| crystal | system | method | remark | result |
|---|---|---|---|---|
| F/a-Al2O3 at 7.2 F atoms nm⁻² | Al atom (bonded to 2 C and Cl, and to F of the surface) of intact adsorbed AlMe2Cl, surface coverage 0.90 nm⁻² | r2SCAN+rVV10 | one small patch, and a learned potential made the glass; the surface is metastable, as it has a lower form; a bond of the surface opens | shortest Al–C bond 1.93 Å; d_max(Al–C) 1.94 Å; d(Al–Cl) 2.34 Å; adsorbate–surface Al–F bond length 1.84 Å; height above the topmost non-hydrogen atom of the adsorbate-free surface 1.4 Å |
| a-SiO2 functionalized with OH at 4.1 groups/nm² | Al atom (bonded to 2 C and Cl, and to O of the surface) of intact adsorbed AlMe2Cl, surface coverage 0.69 nm⁻² | r2SCAN+rVV10 | one small patch, and a learned potential made the glass; the surface is metastable, as it has a lower form | shortest Al–C bond 1.94 Å; d_max(Al–C) 1.95 Å; d(Al–Cl) 2.23 Å; adsorbate–surface Al–O bond length 1.93 Å; height above the topmost non-hydrogen atom of the adsorbate-free surface 1.7 Å |